DFT results

| compound | symmetry | method | strongest IR peak position [1/cm] | integrated molar absorption coefficient of the strongest IR band [km/mol] | total integrated IR intensity [km/mol] | highest LO frequency of the IR-active modes [1/cm] |
|---|---|---|---|---|---|---|
| FeCuLuBaO5 | P4mm, #99 | r2SCAN+U and HSE06 | 317 | 2649 | 6500 | 683 |
| NbNa3O4 | C2/m, #12 | r2SCAN meta-GGA | 657 | 648 | 4729 | 775 |
| Ca2NiIrO6 | P21/c | r2SCAN+U and HSE06 | 589 | 1717 | 10251 | 735 |
| EuCuSF | P4/nmm | r2SCAN and HSE06 | 162 | 405 | 1075 | 397 |
| NbAgCs2S4 | Fddd, #70 | r2SCAN+rVV10 and r2SCAN | 414 | 495 | 1233 | 440 |